r2SCAN+rVV10 predicts that the (1 0 3) face of tetragonal Li<sub>3</sub>Ti<sub>5</sub>Ir<sub>3</sub>Pt<sub>2</sub>Sn<sub>5</sub> [I-4m2] (remark: may be polar) has a surface energy of 1.96 J/m2.
r²SCAN predicts that the (11-21) face of hexagonal MgZn<sub>2</sub>O<sub>3</sub> [P6<sub>1</sub>] has a surface energy of 1.46 J/m2.
band alignment in G0W0 (on r2SCAN's bands) gives the (0001) face of hexagonal KBa<sub>2</sub>PCl<sub>2</sub> [P6<sub>3</sub>/mmc] an ionisation energy by G0W0 of 1.91 eV and an electron affinity by G0W0 at the most stable face of -0.71 eV.
r²SCAN gives monoclinic LiCr<sub>4</sub>N<sub>5</sub> [C2/m] a largest atomic moment of 2.24 μB, a magnetisation of 0.00 T, a size of the spin polarisation at Fermi level of 0.00 % and a lead of parallel spins over the best other order of -89 meV per magnetic atom.
LDA gives tetragonal KLiSn<sub>2</sub> [I4<sub>1</sub>/acd] a bulk modulus of 12 GPa.
r2SCAN+U predicts that triclinic Ag<sub>6</sub>Mn<sub>5</sub>FeF<sub>36</sub> [P-1] has a volume of 12.8 Å³/atom.
r²SCAN gives the (3 1 1) face of tetragonal Zr<sub>2</sub>WRu<sub>5</sub>B<sub>2</sub> [P4/mbm] a surface energy of 2.92 J/m2.
r²SCAN gives N at an interstitial site (N<sub>i</sub>) in rhombohedral Ho<sub>2</sub>ScNi<sub>2</sub> [R-3] (remark: 4f moments left out) a binding energy of one added N atom of 3.68 eV, a volume that one added N atom takes up of -3.5 Å³ and a change of the cell's net moment with one N atom added of 0.00 μB.
r²SCAN gives tetragonal Ta<sub>2</sub>Ru<sub>3</sub> [I4/mmm] (remark: the magnetic order is undecided) a net moment of 0.10 μB/atom.
r²SCAN predicts that tetragonal MgPd<sub>2</sub>Al<sub>2</sub> [P4/mbm] has an energy of formation of -0.74 eV/atom.
r²SCAN gives full-Heusler Fe<sub>2</sub>TaAl [Fm-3m] a density of 10.52 g/cm³, an energy above competing phases of -36 meV/atom and a cohesive energy of 5.51 eV/atom.
r2SCAN+rVV10 predicts that tetragonal Li<sub>6</sub>Cd<sub>2</sub>ZnSi<sub>3</sub>Se<sub>12</sub> [I-4] has a bulk modulus of 39 GPa.
r2SCAN+U predicts that cubic Li<sub>3</sub>Co<sub>2</sub>Fe<sub>3</sub>O<sub>8</sub> [Im-3m] has a shear modulus of 80 GPa and a Young's modulus of 204 GPa.
r²SCAN gives the (01-11) surface of Co2Ga3 [P-3m1] an adsorption energy of whole H2O in r2SCAN of -0.39 eV.
r²SCAN gives SrLa2Al3O9 [P-3m1] an energy of formation of -3.37 eV/atom.
r²SCAN gives orthorhombic LaWN<sub>2</sub> [Pnma] a density of 10.55 g/cm³, an energy above competing phases of 214 meV/atom, a cohesive energy of 6.39 eV/atom and a states at Fermi level of 0.09 per eV per atom.